First-principles data

| Formula | System | Theory | Remark | Segregation energy at the most stable site, relative to a substitutional site in bulk Cu (negative = favorable segregation) [eV] |
|---|---|---|---|---|
| Si at the fcc Cu Σ5 (210)[001] symmetric tilt GB | areal solute density 1/0.86 nm⁻² | GGA-PBEsol | the same calculation in r2SCAN missed its lab check | -0.38 |